Simulation summary

La2Ni4Sn3Sb (P-4m2) by DFT (r2SCAN) => number of 5p electrons per antimony atom in filled states 3.4, DOS-weighted average of E − E_F over occupied Sb 5p states -3.90 eV
LaPdP (P63/mmc) by DFT (r2SCAN) => CIELAB lightness L* 74, CIE a* 3, b* 8, CIE 1976 a,b chroma 8
CuAu5 (P4/mmm, tetragonal) by DFT (r2SCAN) => formation energy from the elements 0.0 eV per atom
C24H30N6O6S2 (P-1, triclinic) by hybrid DFT (HSE06) => computed E_g^dir 2.85 eV, computed E_gap with SO coupling 2.85 eV
L21 Co2MnGa by DFT (r2SCAN) => 11 component of the elastic stiffness tensor in Voigt notation 264 GPa, 12 component of the elastic stiffness tensor in Voigt notation 158 GPa, 44 component of the elastic stiffness tensor in Voigt notation 158 GPa
Cu4GaP10 (R3m, rhombohedral) by DFT (r2SCAN) => computed energy band gap 0.0 eV
YSc2Ag2 (P4/mbm, tetragonal) by DFT (r2SCAN) => volume 23 Å³/atom
Th2N2Se (P-3m1, trigonal) by DFT (r2SCAN) => 11 component of the elastic stiffness tensor in Voigt notation 208 GPa, 12 component of the elastic stiffness tensor in Voigt notation 101 GPa, 13 component of the elastic stiffness tensor in Voigt notation 73.7 GPa, 33 component of the elastic stiffness tensor in Voigt notation 195 GPa, 44 component of the elastic stiffness tensor in Voigt notation 73.8 GPa, 14 component of the elastic stiffness tensor in Voigt notation -6.5 GPa
ScPd2Zn9 (R-3m, rhombohedral) by DFT (r2SCAN) => CIELAB lightness L* 79, CIE a* 1, b* 0.00, CIE 1976 a,b chroma 1
Cs2K2RuO4 (C2/m, monoclinic) by DFT (r2SCAN) => zz component of the Cs electric-field-gradient tensor in its principal axis system 15.0 ×10²¹ V/m², asymmetry parameter η of the Cs EFG tensor 0.51, magnitude of the Cs quadrupole coupling constant 1.24 MHz, frequency of the uppermost Cs NQR line 0.259 MHz, zz component of the K electric-field-gradient tensor in its principal axis system 4.02 ×10²¹ V/m², asymmetry parameter η of the K EFG tensor 0.56
RbCu2UBr8 (P-1, triclinic) by hybrid DFT (HSE06) => largest sphere-integrated U moment magnitude 1.94 μ_B, largest sphere-integrated Cu moment magnitude 0.26 μ_B, largest sphere-integrated Br moment magnitude 0.11 μ_B
BaY2Zn3 (P4/mmm, tetragonal) by DFT (r2SCAN) => Fermi-level DOS projected onto Ba 5d orbitals (per eV per Ba atom) 0.66, Fermi-level DOS projected onto Y 4d orbitals (per eV per Y atom) 1.21, Fermi-level DOS projected onto Zn 3d orbitals (per eV per Zn atom) 0.013